r2SCAN+D3(BJ) run on monoclinic C5H7N3O3 in P2_1/c (remark: without LO-TO splitting) finished: highest zone-center phonon frequency = 3234 cm-1